Calculated properties

| compound | system | functional | remark | local s spin magnetization inside the PAW sphere [electrons] | p-projected spin density integrated over the atomic PAW sphere [electrons] | d spin density integrated over the atom's PAW sphere [electrons] |
|---|---|---|---|---|---|---|
| amorphous indium gallium zinc oxide with an atomic ratio of In:Ga:Zn = 1:3:6 | Zn atom (neighbours O at 1.87, 2.00, 2.12, 2.18 and 2.33 Å; nearest metal Zn at 2.88 Å; 2.84 Å from the defect) at interstitial H (charge 0; as H on metal; nearest metals Zn at 1.7 Å, Zn at 1.7 Å, Ga at 2.8 Å, Zn at 2.8 Å and Zn at 3.1 Å) | HSE06 on r2SCAN geometries | a learned potential made the glass; the structure isn't a minimum in HSE06; this form is never the stable one in HSE06 | -0.001 | -0.001 | 0.000 |